## gaseous Rh(PF3)4⁺, singlet, cation of: tetrakis(trifluorophosphine)rhodium
ωB97X-D3(BJ) results
distance from the rhodium centre to a ligand phosphorus atom: 2.254 Å
smallest phosphorus–rhodium–phosphorus angle: 90 degrees
maximum bond angle θ(P-Rh-P): 174 degrees

## gaseous Rh(PF3)4, name: tetrakis(trifluorophosphine)rhodium
ωB97X-D3(BJ) results
distance from the rhodium centre to a ligand phosphorus atom: 2.212 Å
smallest phosphorus–rhodium–phosphorus angle: 98 degrees
maximum bond angle θ(P-Rh-P): 139 degrees

## gaseous Rh(PMe3)⁺, triplet, cation of: (trimethylphosphine)rhodium
ωB97X-D3(BJ) results
Rh–P separation: 2.274 Å